Simulation summary

PBEsol ΔSCF on r²SCAN geometries predicts that a P antisite on the Ga site in zincblende GaP (space group No. 216) (charge 0, atom: P with 3 P at 2.22 Å, part of the defect) (remark: such values missed their lab check, which had only other elements) has a P 2p core-level binding energy shift from the defect-free crystal of 1.18 eV.

B2GP-PLYP-D3(BJ)//ωB97X-D3(BJ) gives the RuCl + F channel of gas-phase RuFCl dissociation (remark: not checked against measurements) a bond dissociation energy (BDE) at 0 K of 4.83 eV.

optB88-vdW//rev-vdW-DF2 gives the reaction MoCp2Cl* → MoCp2* + Cl* on Mo(110) (remark: this method puts whole depositions too far uphill) a ΔE_rxn (species adsorbed separately) of -0.35 eV.

RPBE-D3//r²SCAN+rVV10 gives H2O on unpassivated Si(111) (2×2) with adatoms and rest atoms (non-dissociative adsorption, θ = 0.65 nm⁻²) (remark: the same calculation in r2SCAN+rVV10 missed its lab check) a ΔE_ads (negative means binding) of -0.27 eV.

scalar-relativistic MP2 gives the isolated neutral H–K diatomic system (most stable electronic state found, E = 0 for the dissociated atoms) (remark: not checked against measurements) an E_int at R = 0.7 Å of 27.09 eV, an E_int at R = 0.8 Å of 18.07 eV, an E_int at R = 0.9 Å of 12.75 eV, an E_int at R = 1 Å of 8.864 eV, an E_int at R = 1.1 Å of 6.162 eV and an E_int at R = 1.2 Å of 4.150 eV.

ωB97X-D3(BJ) gives gaseous Ni(allyl)2⁺ (doublet, cation of: bis(allyl)nickel) a distance from the Ni centre to the nearest ligand C atom of 2.007 Å, a longest Ni(center)–C(ligand) distance of 2.055 Å and an allyl-Ni-allyl angle of 150 degrees.

scalar-relativistic Hartree-Fock gives an isolated pair of neutral Si and Nb atoms (lowest electronic state found, head-on collision, by centre-of-mass energy) (remark: not checked against measurements) an internuclear separation at closest approach for E = 1 eV of 1.953 Å, an internuclear separation at closest approach for E = 3 eV of 1.805 Å, an internuclear separation at closest approach for E = 10 eV of 1.563 Å, an internuclear separation at closest approach for E = 30 eV of 1.308 Å, an internuclear separation at closest approach for E = 100 eV of 1.027 Å and an internuclear separation at closest approach for E = 300 eV of 0.762 Å.

r²SCAN + Landauer transport gives the fcc Al(111) / Al-terminated θ-CuAl2(110) junction (listed from the bottom up, matched at 3:1 surface cells, strained by up to 1%, close-packed rows parallel) (remark: this method missed its lab check on sharp joins of pure metals; an idealized interface) a resistance-area product of 0.650 fΩ m², a mean probability of electron backscattering into the lower Al for incidence from that side of 54.7 %, a R̄ (incident from the upper CuAl2) of 28.5 % and a G/A (Landauer) of 0.6393 ×10¹⁵ S/m².

transition-state theory on HSE06-D3(BJ)//r²SCAN+rVV10 predicts that Hf(NO3)4 adsorbed on a full inhibitor layer of (dimethylamino)trimethylsilane (bound by SiMe3(NMe2) + H* → SiC3H9* + C2H7N; 2.8 per nm²) on amorphous SiO2 with 4.1 OH per nm² (1.45 nm² cell) (remark: not checked against measurements; one patch of a glass that a learned potential made; the slab has a lower form; with estimated vibrations) has an Arrhenius parameter Ea of molecular desorption at 250 °C of 0.54 eV, a log10 of the rate coefficient for molecular desorption in s⁻¹ at 150 °C of 11.2 and a log10 of the rate coefficient for molecular desorption in s⁻¹ at 250 °C of 12.4.

rev-vdW-DF2 gives nitrogen incorporated at one Si lattice site 1.4 Å beneath the NiSi2(111) surface (Si-terminated) (nitrogen relaxes away from the ideal site) (remark: this method missed its lab check on pure metals; metastable, as a structure with a displaced host atom lies lower) a reaction energy of N-for-Si substitution by NH3 gas, with 3/2 H2(g) and solid Si as by-products of 2.94 eV and a segregation energy relative to the equivalent site 4.6 Å below the surface (negative if this site is favored) of 0.10 eV.

r²SCAN+rVV10 gives an unsupported (100) nanosheet comprising 6 cationic layers of m-ZrO2 (P21/c) (clean surface) (remark: not checked against measurements) a mean interplanar spacing of cation planes 1 and 2 over both film surfaces, indexed from each surface inwards of 2.215 Å, a mean interplanar spacing of cation planes 2 and 3 over both film surfaces, indexed from each surface inwards of 2.810 Å and a mean interplanar spacing of cation planes 3 and 4 over both film surfaces, indexed from each surface inwards of 2.257 Å.

ωB97M-V//r²SCAN+rVV10 gives the reaction O-H* + HfCp2Me2 → O-Hf(C5H5)Me2* + CpH (HfCp2Me2 = bis(cyclopentadienyl)dimethylhafnium) at a full inhibitor layer of acetic acid (bound by AcOH + OH* → C2H3O2* + H2O; 6.7 per nm²), less one molecule per cell, on a-HfO2 with an OH site density of 6.7 sites/nm² (A = 1.19 nm² per cell) (remark: not checked against measurements; a surface atom is drawn up, over an unknown barrier; one patch of a glass that a learned potential made) a reaction energy with the products still adsorbed, referenced to the separated reactants of -0.66 eV and an overall reaction energy, separated reactants to separated products of -0.28 eV.

RPBE//rev-vdW-DF2 predicts that CH3CHO adsorbed on W(110) (remark: the same calculation in rev-vdW-DF2 missed its lab check on binding energies) has a G_ads (harmonic), 10 Pa, 200 °C of 0.10 eV, a G_ads (harmonic), 10 Pa, 300 °C of 0.38 eV and a G_ads (harmonic), 10 Pa, 400 °C of 0.65 eV.

HSE06-D3(BJ)//r²SCAN+rVV10 predicts that the etch step (*N)2(*NH)GeF + HCl(g) → (*N)2GeClF···*NH2 (HCl adding across the Ge-N back bond (to *NH); Ge in place of the reacting Si atom) on β-Si3N4(0001) with 6.0 NH2 and 6.0 NH per nm² (1.50 nm² cell) (remark: not checked against measurements; a proton is already shared or passed in the adsorbed state) has an initial-state adsorption energy Ead (negative for binding) of -1.06 eV.

LAK on r²SCAN geometries gives an O atom (bonded to 2 In, 1 Ga and 1 Zn at 1.97 to 2.36 Å) in amorphous InGaZnO4 (cooled at 270 K/ps) (defect-free, quenched sample 7) (remark: such values missed their lab check; a learned potential made the glass) a NQCC C_Q for ¹⁷O of -1.57 MHz.

DFT-HSE06 gives an adatom of O on free-standing monolayer MoSi2N4 (remark: such sites, shapes and spins missed their lab check) a nearest-neighbour O–Si distance in charge state -2 of 1.53 Å, a z(O) − z(outer atomic plane), charge state q = -2 of 2.32 Å and a net Bader charge of O in the -2 charge state of -1.61 e.

r²SCAN+rVV10 gives the reaction Mg-O + H2O → Mg-OH + H-O of one molecule with one Mg-O bond in amorphous CaMgSi2O6 (at one 1.91 Å bond picked as typical, with the attacked Mg bonded to 4 O, and the leaving O to 1 Si, 1 Mg and 1 Ca at angles of 98° and 142° to the bond, with the molecule beside it, before it reacts) (remark: a learned potential made the glass; other bonds change too) an atoms-in-molecules (AIM) charge on the Mg undergoing attack of 1.68 e, a net atomic charge of the leaving O from Bader analysis of -1.60 e, a Bader charge q of the O from the incoming molecule of -1.37 e and a partial charge (Bader) on the transferred H of 0.63 e.

DFT-r2SCAN gives a free-standing 0.57 nm diameter [111] nanowire of Cu (space group Fm-3m) (14 atoms per repeat) a fraction of bulk bonds broken in the ideal cut (bond cutoff 3.03 Å) of 43 % and a ratio of undercoordinated to total atoms Nuc/N_tot for the ideal bulk truncation of 100 %.

scalar-relativistic CCSD(T) predicts that the isolated neutral He–W diatomic system (collision: head-on, energy: CM frame, electronic state: lowest found) (remark: not checked against measurements; lacks spin-orbit coupling, which matters here) has an internuclear separation at closest approach for E = 1 eV of 1.796 Å, an internuclear separation at closest approach for E = 3 eV of 1.424 Å, an internuclear separation at closest approach for E = 10 eV of 1.158 Å, an internuclear separation at closest approach for E = 30 eV of 0.918 Å and an internuclear separation at closest approach for E = 100 eV of 0.665 Å.

PBEsol on rescaled r²SCAN geometries predicts that a free-standing (001) slab, 1.17 nm thick, of MoSi2 (space group No. 139) (9 atomic layers thick, terminated on each side by Si 1.29 Å above the next Mo plane before relaxation, ordered top-side F adsorption at 9.7×10¹⁴ atoms/cm²) (remark: this method missed its lab check on elements' work functions) has a mean work function φ (upper and lower surfaces) of 5.45 eV.

PBE0-D3(BJ)//ωB97X-D3(BJ) gives electron-attachment-induced NH2 loss from gas-phase NbO(NH2)2 giving NbO(NH2)⁻ (remark: not checked against measurements; a ground state's spin is unsure) an Eth (thermochemical, 0 K) of 3.42 eV.

optB88-vdW//rev-vdW-DF2 gives the formation of HF* and Si* from SiF* and H* on the Si-terminated IrSi (011) facet (axis convention b < a < c) (remark: not checked against measurements) a ΔE_rxn (species adsorbed separately) of 1.46 eV.

r²SCAN+rVV10 predicts that F2 adsorbed on bare α-Al2O3(0001) (coverage 0.73 per nm², reacted: split into 2 × F (on Al), 1 F-F bond opened) (remark: not checked against measurements; the gap nearly closes, so it's sensitive to the cell and method) has a ΔE_ads, reactive, from the gas phase (exothermic < 0) of -5.12 eV.

r²SCAN+rVV10 predicts that GaMe3 adsorbed on Ge(100)-(2×1), with one H on each dimer atom (coverage 0.78 per nm², reacted: split into GaC2H6 (on Ge) and CH3 (on Ge), 1 Ga-C bond opened) (remark: not checked against measurements; other products may be lower) has a ΔE_ads, reactive, from the gas phase (exothermic < 0) of -0.57 eV.

r²SCAN on PBEsol geometries predicts that 1/2⟨110⟩ edge dislocation with an He interstitial in Ir (space group No. 225) (1/2⟨110⟩(111) slip system, dislocation line along ⟨112⟩, one defect every 9.4 Å along the dislocation) (remark: this method missed its lab check in other metals) has a defect–dislocation interaction energy, with attraction counted as positive of 3.42 eV.

r²SCAN + Landauer transport gives H at the symmetric (10-12)[1-210] tilt GB in Ru (hcp) (interstitial solute, N/A = 2.92 nm⁻²) (remark: this method missed its lab check on pure metals' clean boundaries; may not be converged) an excess specific resistance relative to the clean boundary of -0.001 fΩ m², a resistance-area product of 0.542 fΩ m², a mean probability of electron backscattering at the interface of 48.5 % and a G/A (Landauer) of 0.8946 ×10¹⁵ S/m².

DFT-r2SCAN predicts that a Zn atom (with a share of the trapped electrons; neighbours O at 2.00, 2.09 and 2.10 Å; nearest metal Zn at 2.50 Å; 4.71 Å from the defect) at interstitial H (charge -1; as a hydroxyl; nearest metals Ga at 2.3 Å, Zn at 2.5 Å, Zn at 2.8 Å, Zn at 2.9 Å and Zn at 3.0 Å) in amorphous Ga-Zn oxide (Ga:Zn = 1:1) (remark: not checked against measurements; a learned potential made the glass; metals trap two of the electrons, and in HSE06 such forms are almost never as stable as charge +1; includes a lasting rearrangement of the glass; without the cell's charged background, about 0.2 eV higher per unit of positive charge; with the core hole its sign may differ) has an initial-state Zn 1s core-level shift (CLS) from the mean Zn binding energy in the defect-free film of 0.76 eV and an initial-state Zn 1s core-level binding energy shift relative to the same atom in the defect-free structure of 0.61 eV.

r²SCAN+rVV10//rev-vdW-DF2 predicts that CH adsorbed on Al/Ir-terminated IrAl(110) (in-plane cell area 1.02 nm²) (remark: not checked against measurements; the surface itself rearranges) has an E_form per adsorbate (mean, 7.8 nm⁻², reference states CH4(g), H2(g)) of 1.84 eV, an E_form per adsorbate (mean, 9.8 nm⁻², reference states CH4(g), H2(g)) of 1.99 eV and an E_form per adsorbate (mean, 10.8 nm⁻², reference states CH4(g), H2(g)) of 2.07 eV.

r²SCAN + SOC gives Nb3Rh (space group No. 223) (cell and coordinates from the r²SCAN meta-GGA) a vF (Fermi-surface average) of 4.35 ×10⁵ m/s.

ωB97M-V//ωB97X-D3(BJ) predicts that the gas-phase dissociation Mo(allyl)3⁻ → Mo(allyl)2⁻ + allyl (remark: not checked against measurements; a ground state's spin is unsure) has a ΔE_diss(0 K) of 3.12 eV.

DFT-r2SCAN gives arsenic-doped 4H-SiC (P6_3mc) with [As_C] = 3.8×10²⁰ cm⁻³ (0.781% of that sublattice) (neutral dopant in a periodic supercell, hexagonal site with 4 Si neighbors, undoped r2SCAN lattice parameters, 3m site symmetry, without SOC) (remark: the same calculation in HSE06 missed its lab check; another form is close in energy, and other methods may prefer it) a theoretical doped-minus-undoped band gap difference using the host-like band edges of -0.065 eV.

optB88-vdW//rev-vdW-DF2 predicts that CH2CHCCH adsorbed on Rh(211) (remark: the same calculation in rev-vdW-DF2 missed its lab check) has a binding energy to the surface (negative if bound) of -3.68 eV and an E_f (vs. CH4(g), H2(g)) of 3.11 eV.